According to r²SCAN, the (0001) facet of VKTeO6 (P-31c) has a surface energy γ of 0.33 J m⁻².
At the r²SCAN+U level, MoMn3O6 (R-3) shows a bulk elastic modulus of 135 GPa.
According to HSE06, RuY3O7 (C2221) has a calculated minimum direct band gap of 2.45 eV and a calculated E_g^SOC of 2.24 eV.
According to Meep, on PBEsol, Zr3InN2 (P63/mmc) (gap: HSE06, wavelength: 193, period: 100, width: 30, height: 150) has a WGP ER (λ = 193 nm) of 24.5 dB and a transmittance of the wire-grid polariser at a wavelength of 193 nm of 29 %.